Computed values

oxygen vacancy near the a-HfO₂/a-InGaZn₄O₇ interface, site with 2 Hf and 1 Zn neighbors in amorphous HfO₂, 0.2 Å away from interface 1 / HSE06 (remark: one site in one model; one charge is only metastable; includes a wider rearrangement of the stack; not converged with the cell's size; this method missed its lab check) / (+1/0) charge transition level above the VBM of amorphous InGaZn₄O₇: 3.78 eV / Ec − E(+1/0), amorphous InGaZn₄O₇: -1.31 eV / (+1/0) charge transition level above the VBM of amorphous HfO₂: 3.49 eV / Ec − E(+1/0), amorphous HfO₂: 2.06 eV
oxygen vacancy near the a-Al₂O₃/a-InGaZn₄O₇ interface, a-InGaZn₄O₇ side, 6.4 Å from interface 1, local coordination 1 Ga + 1 In + 2 Zn / HISS (remark: one site in one model; a metastable level in HSE06; the glass itself may hold the carrier; not converged with the cell's size; a lower structure may be missing; the same calculation in HSE06 missed its lab check) / (+2/+1) charge transition level above the VBM of amorphous InGaZn₄O₇: 2.94 eV